With r²SCAN, we obtain for GaIn5Mg6 (space group Cmmm, orthorhombic) a states at the Fermi level per eV per atom of its element (In 5s) of 0.093, a states at the Fermi level per eV per atom of its element (In 5p) of 0.44, a states at the Fermi level per eV per atom of its element (Ga 4s) of 0.089 and a states at the Fermi level per eV per atom of its element (Ga 4p) of 0.47.